DFT results

With r²SCAN+rVV10, we obtain for PbP2S6 [#146] an enthalpy of formation of -0.25 eV atom⁻¹.
With DFT-r2SCAN, we obtain for Ti3Zn2Ga [#65] an enthalpy of formation of -0.37 eV atom⁻¹.
In the lab, HgWO4 (C2/c) shows a formation enthalpy of -937 kJ/mol (298 K). Calculations on HgWO4 [C2/c] with DFT-r2SCAN yield an enthalpy of formation of -1.71 eV atom⁻¹.
With DFT-r2SCAN, we obtain for Cu2GaS3 [#9] an enthalpy of formation of -0.58 eV atom⁻¹.